With r2SCAN ΔSCF on r2SCAN+rVV10 geometries, we obtain for a C atom (bonded to 3 H and S) of intact adsorbed MeSO3H on Ru(0001) (clean surface) (adsorbate coverage of 0.99 per nm²) (remark: not checked against measurements; at best metastable, as a reacted form is lower) an initial-state part of the C 1s shift (relative to C bonded to 3 H and S in gaseous MeSO3H, after adding the adsorbate-free surface's work function) of 1.69 eV.